Simulation summary

DFT-r2SCAN predicts that Al10MoW (P312) ((10-10)-plane biaxial strain: -2%) has a computed band gap of 0.00 eV.